r2SCAN gives Ta [Im-3m, No. 229] ((123)[-1-11] shear loading, all other σ_ij = 0) a G (small strain) of 57 GPa.
RPBE//rev-vdW-DF2 gives Hf/N-terminated HfN(100) with adsorbed C2H4 (remark: the same calculation in rev-vdW-DF2 missed its lab check on binding energies) a harmonic-oscillator adsorption free energy at 10 Pa, 200 °C of 0.61 eV, a harmonic-oscillator adsorption free energy at 10 Pa, 300 °C of 0.85 eV and a harmonic-oscillator adsorption free energy at 10 Pa, 400 °C of 1.09 eV.
LAK + Landauer transport gives Cu at the Σ3 (112)[1-10] coherent twin boundary in bcc W (solute in place of W, solute density per area 8.13 nm⁻²) (remark: the same calculation in r2SCAN missed its lab check on pure metals' clean boundaries; the functionals differ widely on the added resistance; may not be converged) an added area-specific resistance vs. the undoped boundary of 0.44 fΩ m², a specific resistance of 1.55 fΩ m², a mean electron reflectivity of 53.1 % and a Landauer conductance divided by cross-sectional area of 0.3434 ×10¹⁵ S/m².
RPBE on rescaled r2SCAN geometries gives Cl at an interstitial site (Cl_i) in Ag [Fm-3m, No. 225] (most favorable site, Cl 6-fold coordinated to Ag, μ_Cl referenced to HCl consumed and H2 formed) (remark: not checked against measurements) an energy of solution ΔE_sol (ZPE not included) of 3.03 eV and an energy of dissolution (r2SCAN ZPVE included) of 3.03 eV.
PBEsol ΔSCF on r2SCAN+rVV10 geometries gives a C atom (in C12H33HfN4; bonded to 3 H and N; C-N 1.47 Å) of reacted Hf(NEtMe)4 (turned into C12H33HfN4 (with H from the slab, on Hf and O)) on hydroxylated m-HfO2(-111) termination (per nm²: 2.3 terminal OH, 2.3 μ-OH, 2.3 H2O) (areal coverage of 0.76 per square nanometer) (remark: its lab check passed, but had no case like this; other products may be lower) an E_B(C 1s) (adsorbate-free surface E_vac = 0, calibrated to one experimental line) of 290.68 eV.
r2SCAN predicts that H diffusion along the Σ5 (001) twist grain boundary in bcc Mo (remark: this method missed its lab check) has a [310] diffusion activation energy, migration plus any defect formation of 0.37 eV, a [-130] diffusion activation energy, migration plus any defect formation of 0.37 eV, an activation energy in the easiest direction minus the bulk value of 0.20 eV and an effective boundary activation energy with segregation, Q_gb + E_seg, minus the bulk activation energy (lowest-Q direction) of -0.71 eV.
RPBE gives a 4-atom Ag cluster on Rh(111) (lowest form found, unreacted with the surface) (remark: the same calculation in r2SCAN+rVV10 missed its lab check) a binding energy per atom relative to isolated adatoms (positive = bound) of 0.11 eV, a single-atom removal energy, referenced to an isolated adatom on the surface of 0.15 eV, an energy per atom relative to the bulk metal of -0.06 eV, a binding energy per atom relative to free atoms (positive = bound) of 2.07 eV and a binding energy relative to separate adsorbed clusters of 2 and 2 atoms (positive if bound) of 0.24 eV.
harmonic transition-state theory on rev-vdW-DF2 predicts that the reaction C2H5* → C2H4* + H* on Mo/Si-terminated tetragonal MoSi2(110) (remark: this method missed its lab check on barriers) has a log10 of the forward rate constant in s⁻¹ at 200 °C of 7.6, a log10 of the forward rate constant in s⁻¹ at 300 °C of 8.5, a log10 of the forward rate constant in s⁻¹ at 400 °C of 9.1 and a log10 k_b (s⁻¹ per site, unit coverages) at 300 °C of 6.2.
r2SCAN gives substitutional Ru on the Ti site (Ru_Ti) in tetragonal SrTiO3 (total spin moment of 2 μB in the +2 charge state and 3 μB in the +1 charge state) (remark: depends on the cell's size; may include a distortion of the host itself) a mass-weighted structural difference ΔQ = (Σ m_i ΔR_i²)^½ between charge states +2 and +1 of 1.38 amu^½ Å and a max. atomic displacement, +2/+1 of 0.06 Å.
DD-r2SCAN predicts that a Mg–vacancy defect pair (Mg_Si–V_Si) in 4H-SiC [P6_3mc, No. 186] (both on k sites of Si, spin moment 1 μB in charge state +1 and 0 μB in charge state 0) (remark: the spin is unsure; may be a broken-symmetry spin state; the same atoms are lower as another defect; such values missed their lab check) has a relaxation energy in charge state +1, from the equilibrium geometry of charge state 0 of 0.35 eV, a S_HR in charge state +1, from the geometry of charge state 0 of 5.8, an effective mode energy in charge state +1, one-dimensional +1/0 configuration coordinate of 52 meV, a relaxation energy in charge state 0, from the equilibrium geometry of charge state +1 of 0.44 eV, a S_HR in charge state 0, from the geometry of charge state +1 of 6.7 and an effective mode energy in charge state 0, one-dimensional +1/0 configuration coordinate of 59 meV.
PBEsol predicts that a 3-atom Re cluster on α-cristobalite SiO2(101) with 4.9 single silanols per nm² (unreacted with the surface) (remark: the same calculation in r2SCAN+rVV10 missed its lab check; may include a change of the surface itself; rests on an intact structure that is metastable against reacting with the surface; the flat form isn't level) has a heaped or upright minus flat-lying energy difference of 0.19 eV.
HSE06 predicts that interstitial Zn in Al4Sb3As [P-43m] (an ordered alloy) (remark: a lower state may be missing; this method missed its lab check on levels) has an E_ZPL (hole capture, initial charge 0) of 0.74 eV, a structural relaxation energy after a defect of charge 0 captures a hole of 0.05 eV, a PL peak position for radiative hole capture by the 0 charge state of 0.68 eV and a PL FWHM (300 K, hole capture, initial charge 0) of 0.12 eV.
DD-RSH-CAM predicts that substitutional Ag on the Zn site (Ag_Zn) in ordered inverse spinel Zn2SnO4 [P4_122, No. 91] (at the 4a Wyckoff position with 6 O nearest neighbours, average distance 2.13 Å) (remark: this charge state isn't settled) has a r_min(Ag–O), charge state q = +2 of 1.98 Å, an off-centre displacement of the Ag atom at charge +2 of 0.09 Å, a r_min(Ag–O), charge state q = +1 of 2.12 Å, an off-centre displacement of the Ag atom at charge +1 of 0.07 Å, a r_min(Ag–O), charge state q = 0 of 2.14 Å and an off-centre displacement of the Ag atom at charge 0 of 0.05 Å.
DD-r2SCAN predicts that an Au–Cr defect pair (Au_Si–Cr_i) in Si (lowest-energy configuration for each charge state) (remark: the spin is unsure) has a relaxation volume ΔV_rel of the +1 charge state, Fermi energy at the valence band edge of 10.3 Å³, a relaxation volume at charge +1, Fermi level at the bottom of the conduction band of 7.6 Å³, a ∂E^f/∂ε_biax, (001) plane, tensile ε > 0, q = +1, E_F = VBM of -80 meV/%, a strain sensitivity of the defect formation energy under [110] uniaxial tensile stress, signed minimum over orientations (q = +1, Fermi level at VBM) of -50 meV/% and a max ∂E_form/∂ε for [110] uniaxial stress, tension positive, maximum taken over orientations, charge state q = +1, ε_F = VBM of -26 meV/%.
LAK on r2SCAN geometries predicts that an O atom (neighbours Zn at 1.85 Å (which has 4 O), Ga at 2.07 Å (4 O), In at 2.12 Å (5 O), In at 2.13 Å (6 O); 2.95 Å from the defect) at an O vacancy (charge +1; the missing O was bonded to 3 Ga; nearest metals Ga at 1.8 Å, Ga at 2.1 Å, Ga at 3.0 Å, Zn at 3.1 Å and Ga at 3.5 Å) in amorphous oxide with a metal composition of In:Ga:Zn = 1:4:1 (remark: not checked against measurements; a learned potential made the glass; this form is never the stable one in HSE06) has an A_iso(¹⁷O) of -65.6 MHz, a ¹⁷O hyperfine principal value (smallest in magnitude) of -59.0 MHz, a principal ¹⁷O HFCC (middle in magnitude) of -59.2 MHz and a ¹⁷O hyperfine principal value (largest in magnitude) of -78.4 MHz.
rev-vdW-DF2 gives Al(CH3CH(CH2)CH3)2(CH3O) adsorbed on Al-terminated D023-ZrAl3(110) (remark: this method missed its lab check on binding energies; some starts fell apart, so it may be short-lived) a harmonic-oscillator adsorption free energy at 10 Pa, 200 °C of -0.66 eV, a harmonic-oscillator adsorption free energy at 10 Pa, 300 °C of -0.35 eV and a harmonic-oscillator adsorption free energy at 10 Pa, 400 °C of -0.03 eV.
rev-vdW-DF2 gives the adsorbate cyclo[CH2CH2CH2CHCHCH] on a Ti5Si3(0001) slab with Si and Ti both in the terminating layer (remark: the program warned about an electronic state) a Bader net charge Q_ads of -0.59 e, a change in work function due to adsorption of one adsorbate per 1.44 nm² of -0.64 eV and a highest adsorbate normal-mode frequency (harmonic approximation) of 3074 cm-1.
G0W0@ωB97X-D3(BJ)//ωB97X-D3(BJ) gives gaseous SiCl2(OH)2 (name: dichlorodihydroxysilane) (remark: not checked against measurements) an ionization energy of occupied level 12, counted from the highest, degenerate levels grouped of 20.3 eV, an ionization energy of occupied level 13, counted from the highest, degenerate levels grouped of 25.5 eV, an ionization energy of occupied level 14, counted from the highest, degenerate levels grouped of 26.1 eV and an ionization energy of occupied level 15, counted from the highest, degenerate levels grouped of 32.5 eV.
r2SCAN-D4//ωB97X-D3(BJ) predicts that the gas-phase protolysis Ru(C2H5)Cp(CO)2 + PH3 → Ru(PH2)Cp(CO)2 + C2H6 (remark: the same calculation in ωB97M-V missed its lab check on activation energies; part of the path wasn't followed, so the barrier may be higher) has an activation enthalpy at 298 K relative to the separated reactants on the singlet surface of 166.9 kJ mol⁻¹.
r2SCAN on HSE06 geometries gives P on N's site next to interstitial Be in wurtzite GaN [P63mc] (charge +1, spin 1/2, about Cs symmetry) (remark: this charge is never the stable one) a total beryllium spin population of 0.32 electrons, a total gallium spin population of 0.26 electrons, a total nitrogen spin population of 0.39 electrons and a total phosphorus spin population of 0.03 electrons.
HISS + transition-state theory with a kT/h prefactor predicts that vacant O site near the junction of Si4O5N2 with the (001) surface of Si (0.8 Å into the amorphous Si4O5N2 from interface 1, total charge 0, reaction: among the atoms of Si-Si + HF, a step that breaks F-H and forms Si-F and Si-H) (remark: one path at one site in one model; a more direct path may be much lower; an end point may not be fully relaxed; may include a change elsewhere in the stack; more than one step, with one saddle converged; the products have a lower arrangement; not checked against measurements) has a zero-point-corrected log10 of the reverse reaction rate in s⁻¹ at 125 °C of -30.3 and a zero-point-corrected log10 of the reverse reaction rate in s⁻¹ at 400 °C of -12.4.
RPBE//rev-vdW-DF2 gives the reaction N2H4* → 2 NH2* on Ru(0001) precovered with 1.3 chd per nm² (1.59 nm² cell, chd: 1,3-cyclohexadiene) (remark: not checked against measurements; the search may have missed a lower arrangement of the layer) a reaction energy relative to isolated adsorbed species, without coadsorbate interactions of -1.66 eV.
r2SCAN on HSE06 geometries gives a C–C defect pair (C_B–C_N) in c-BN (charge +1, spin 1/2, about Cs symmetry, nucleus: C with 1 C at 1.50 Å and 3 N at 1.51 to 1.52 Å, part of the defect, 1.5 Å from the atom with the most spin) a Voronoi spin population of the atom of -0.005 electrons.
optB88-vdW on rev-vdW-DF2 geometries gives an ordered monolayer of the phosphonic acid C8H19O3P (R-PO(OH)2 → RPO3* + H2, R = octyl) on bare RuAl(110) (remark: not checked against measurements; r2SCAN+rVV10's magnetism here may be an artefact; a small difference, which magnifies errors; at one density or more, the molecules pull a cation off the surface, and may etch it) a ΔE_rxn per additional molecule for a coverage change from 3.19 to 3.99 nm⁻² (exothermic if negative) of 0.6 eV.